Simulation summary

At the r2SCAN+rVV10 level, an O atom (bonded to C and Si) of intact adsorbed Si(OEt)4 on clean m-HfO2(-111) (areal coverage of 0.76 per square nanometer) shows a bond length O-C of 1.42 Å, a bond length O-Si of 1.68 Å and a height above the adsorbate-free surface's top heavy atom of 2.9 Å.